First-principles data

Mg<sub>4</sub>SnSiO<sub>8</sub> (P2/m), at 12 GPa
functional: HSE06@PBE
calculated electronic band gap: 5.60 eV

Cu<sub>2</sub>GaAlO<sub>4</sub> (P2/m)
functional: PBEsol
frequency of the lowest Γ-point optical mode (negative values denote imaginary frequencies): 82.95 1/cm
relative permittivity ε<sub>r</sub> (electronic contribution, averaged over directions): 5.774
n<sub>avg</sub> (long-wavelength limit, mean over directions): 2.403